Relaxed structures from a DFT study of Be on In's site next to P on In's site in InP (F-43m)

They can include metastable forms, forms that only their symmetry keeps from distorting, and reference structures, such as a clean host or a free molecule. Many lattices were held, and may come from another functional. Learned potentials proposed many of the starting structures, and made any amorphous part.

A supercell with the defect (1 Be, 30 In and 33 P atoms, charge -1), relaxed in r2SCAN:
64
Lattice="0 0 11.8134 0 11.8135 0 -11.8135 0 0" pbc="T T T"
In -8.82 2.95 0.016
In -3.055 2.951 0.034
In -5.966 5.812 0.03
In -11.782 5.882 0.017
In -8.857 8.827 0.011
In -2.945 8.869 0.005
In -5.891 0.084 0.106
P -4.45 7.35 1.434
P -10.337 1.452 1.462
P -1.524 4.427 1.481
P -10.285 7.329 1.535
P -7.361 10.268 1.514
P -1.487 10.349 1.507
P -4.594 1.663 1.639
P -7.238 4.213 1.594
In -3.041 0.058 2.915
Be -5.976 2.878 2.906
In -0.041 2.922 2.92
In -8.774 5.754 2.937
In -3.1 5.834 2.978
In -5.864 8.768 3.01
In -0.018 8.821 2.976
In -8.829 11.806 2.951
P -7.275 1.581 4.224
P -4.799 4.246 4.207
P -1.514 1.473 4.431
P -10.381 4.405 4.399
P -1.574 7.356 4.431
P -10.274 10.268 4.445
P -4.43 10.33 4.433
P -7.227 7.095 4.557
In -5.969 0.041 5.811
In -8.826 2.907 5.763
In -3.096 3.001 5.809
P -5.85 5.658 5.757
In -11.778 0 5.895
In -0.058 5.883 5.869
In -8.773 8.759 5.945
In -2.977 8.885 5.981
P -7.319 4.485 7.129
P -4.453 1.455 7.338
P -1.576 4.445 7.345
P -10.314 1.518 7.351
P -10.37 7.353 7.356
P -4.5 7.503 7.418
P -7.368 10.347 7.376
P -1.445 10.371 7.395
In -8.866 0.013 8.837
In -5.9 2.992 8.775
In -0.037 2.987 8.821
In -8.81 5.921 8.776
In -3.011 6.015 8.824
In -2.957 0.029 8.859
In -11.808 8.865 8.868
In -5.853 8.946 8.936
P -7.367 1.492 10.297
P -10.288 4.423 10.298
P -4.443 4.451 10.293
P -7.367 7.364 10.332
P -10.319 10.335 10.345
P -1.501 1.515 10.353
P -1.448 7.375 10.361
P -4.418 10.433 10.426
In -0.023 -0.001 11.8

A supercell with the defect (1 Be, 30 In and 33 P atoms, charge -1), relaxed in HSE06:
64
Lattice="0 0 11.8134 0 11.8135 0 -11.8135 0 0" pbc="T T T"
In -8.819 2.949 0.014
In -3.056 2.951 0.036
In -5.962 5.809 0.03
In -11.781 5.883 0.015
In -8.855 8.825 0.011
In -2.941 8.868 0.008
In -5.892 0.089 0.107
P -4.449 7.348 1.436
P -10.337 1.452 1.462
P -1.527 4.429 1.483
P -10.289 7.331 1.533
P -7.359 10.267 1.513
P -1.488 10.351 1.51
P -4.597 1.664 1.642
P -7.241 4.213 1.591
In -3.045 0.056 2.919
Be -5.986 2.877 2.906
In -0.045 2.92 2.918
In -8.783 5.749 2.929
In -8.827 11.803 2.949
In -3.103 5.835 2.985
In -5.863 8.764 3.01
In -0.021 8.82 2.979
P -7.275 1.576 4.221
P -4.819 4.243 4.219
P -1.52 1.477 4.43
P -10.385 4.401 4.396
P -1.575 7.357 4.437
P -10.274 10.269 4.445
P -4.429 10.324 4.435
P -7.239 7.084 4.544
P -5.868 5.644 5.732
In -5.967 0.038 5.81
In -8.828 2.902 5.755
In -3.098 3.002 5.817
In -11.779 0.004 5.894
In -0.058 5.881 5.869
In -8.772 8.759 5.946
In -2.976 8.886 5.995
P -7.312 4.48 7.108
P -10.313 1.519 7.349
P -4.452 1.451 7.34
P -1.576 4.447 7.349
P -10.368 7.354 7.354
P -4.495 7.509 7.428
P -7.365 10.345 7.378
P -1.44 10.376 7.398
In -8.864 0.012 8.833
In -5.895 2.992 8.773
In -0.034 2.99 8.822
In -8.799 5.931 8.77
In -3.01 6.025 8.827
In -2.955 0.029 8.864
In -11.805 8.867 8.87
In -5.839 8.952 8.941
P -7.367 1.495 10.293
P -10.281 4.428 10.293
P -4.44 4.451 10.292
P -7.36 7.367 10.333
P -10.316 10.336 10.346
P -1.499 1.518 10.354
P -1.444 7.377 10.364
P -4.414 10.439 10.436
In -0.022 11.812 11.801

A supercell with the defect (1 Be, 30 In and 33 P atoms, charge -1), relaxed in PBEsol:
64
Lattice="0 0 11.8134 0 11.8135 0 -11.8135 0 0" pbc="T T T"
In -3.053 2.949 0.035
In -8.815 2.951 0.027
In -5.959 5.813 0.039
In -11.783 5.879 0.02
In -8.857 8.831 0.015
In -5.878 0.074 0.104
P -4.444 7.354 1.434
P -10.336 1.452 1.464
P -1.519 4.423 1.475
P -10.274 7.323 1.54
P -7.36 10.274 1.518
P -1.491 10.347 1.496
P -4.598 1.672 1.642
P -7.221 4.207 1.609
In -3.036 0.061 2.907
Be -5.959 2.886 2.92
In -0.035 2.924 2.923
In -8.82 0.006 2.956
In -8.748 5.755 2.958
In -3.087 5.829 2.966
In -5.862 8.772 3.009
In -0.01 8.827 2.965
P -7.265 1.602 4.228
P -4.767 4.262 4.195
P -1.506 1.466 4.429
P -10.373 4.408 4.404
P -1.562 7.354 4.417
P -10.271 10.274 4.441
P -4.434 10.342 4.427
P -7.208 7.116 4.588
In -5.97 0.052 5.815
In -8.818 2.919 5.779
In -3.091 2.999 5.791
P -5.827 5.694 5.821
In -0.052 5.889 5.871
In -8.781 8.768 5.948
In -2.985 8.874 5.947
In -11.78 11.802 5.9
P -7.339 4.508 7.174
P -4.458 1.471 7.336
P -1.57 4.436 7.334
P -4.546 7.448 7.347
P -10.316 1.516 7.351
P -10.371 7.358 7.364
P -7.372 10.355 7.373
P -1.47 10.356 7.387
In -8.872 0.014 8.842
In -2.968 0.031 8.849
In -5.917 2.99 8.785
In -0.037 2.984 8.824
In -8.83 5.92 8.804
In -3.02 5.988 8.807
In -5.869 8.924 8.91
In -0.009 8.865 8.866
P -7.369 1.483 10.309
P -1.508 1.51 10.347
P -10.298 4.415 10.312
P -4.448 4.447 10.296
P -7.367 7.362 10.341
P -1.465 7.363 10.345
P -10.326 10.329 10.343
P -4.428 10.416 10.397
In -0.024 0.001 11.795
In -2.949 8.87 11.802

A supercell with the defect (1 Be, 30 In and 33 P atoms, charge -1), relaxed in RPBE:
64
Lattice="0 0 11.8134 0 11.8135 0 -11.8135 0 0" pbc="T T T"
In -8.816 2.952 0.024
In -3.056 2.952 0.036
In -5.969 5.806 0.037
In -11.777 5.878 0.014
In -8.858 8.829 0.017
In -2.943 8.866 -0.001
In -5.885 0.085 0.116
P -4.449 7.35 1.432
P -10.336 1.45 1.462
P -1.518 4.428 1.477
P -10.276 7.322 1.545
P -7.356 10.265 1.521
P -1.487 10.347 1.506
P -7.22 4.197 1.613
P -4.602 1.682 1.652
In -3.04 0.063 2.908
Be -5.971 2.876 2.909
In -0.037 2.922 2.92
In -8.748 5.756 2.954
In -3.101 5.822 2.973
In -5.862 8.763 3.018
In -0.016 8.82 2.978
In -8.823 11.811 2.953
P -7.259 1.599 4.209
P -4.799 4.238 4.185
P -1.509 1.469 4.432
P -10.377 4.41 4.401
P -1.58 7.353 4.425
P -10.267 10.267 4.446
P -4.429 10.336 4.43
P -7.201 7.098 4.591
In -5.972 0.049 5.806
In -8.814 2.914 5.763
In -3.101 3.005 5.788
P -5.813 5.669 5.792
In -0.061 5.885 5.868
In -8.768 8.759 5.949
In -11.777 11.807 5.895
In -2.993 8.873 5.974
P -7.314 4.504 7.145
P -10.314 1.526 7.347
P -4.457 1.465 7.333
P -1.585 4.442 7.337
P -10.373 7.354 7.356
P -4.567 7.464 7.368
P -7.369 10.357 7.376
P -1.46 10.361 7.392
In -8.872 0.019 8.838
In -5.91 2.992 8.78
In -0.041 2.994 8.819
In -8.811 5.923 8.781
In -3.031 6.013 8.805
In -2.963 0.035 8.851
In -5.86 8.947 8.936
In 0.001 8.864 8.867
P -7.366 1.486 10.305
P -10.284 4.421 10.299
P -4.445 4.451 10.293
P -7.367 7.364 10.34
P -1.459 7.365 10.348
P -10.321 10.332 10.345
P -1.505 1.518 10.35
P -4.418 10.434 10.421
In -0.027 0 11.795
